DFT results

trigonal Sc₂GaN₃(10-10) surface (P-3m1), 10.8 Å film by rev-vdW-DF2 (remark: doubtful: it includes the strain energy of another functional's geometry) => surface energy 3.00 J/m²